Simulation summary

Task: estimate the r²SCAN result for monoclinic SrPd4As6 (C2/c, monoclinic).
Answer: free-carrier plasma frequency 0.51 eV, √⟨v_F²⟩ 2.73 ×10⁵ m/s, product of resistivity and mean free path 557 ×10⁻¹⁶ Ω m², minimum plasma energy ħω_p 0.39 eV, largest principal plasma frequency 0.67 eV and product of resistivity and electron mean free path along the most favourable axis 378 ×10⁻¹⁶ Ω m²